DFT results

Formula; Space group; Case; Method; Remark; Heat of formation [eV atom⁻¹]
hexagonal Hf4MgN2S; P-6m2, hexagonal; -; MS0; -; -1.22
orthorhombic Ag5Zn3; Amm2, orthorhombic; -; PET-OMat-S (machine-learned potential); -; -0.05
ScRh4Ga3; R-3m; -; r2SCAN; -; -0.90
orthorhombic Sc3S4; Cmmm, orthorhombic; -; r2SCAN-L; -; -2.15
hexagonal Nb3ReS8; P-6m2, hexagonal; -; MACE-MPA-0 (machine-learned potential); doubtful: it includes the strain energy of another functional's geometry; -0.83
orthorhombic CdSnBi2; Pmmn, orthorhombic; -; HSE06; doubtful: it includes the strain energy of another functional's geometry; 0.10
orthorhombic Cs4Au2BiP; Amm2, orthorhombic; -; vdW-DF-cx; doubtful: it includes the strain energy of another functional's geometry; -0.47
tetragonal WCo2Pt; I-4m2, tetragonal; spins ferromagnetic; PBEsol; -; -0.15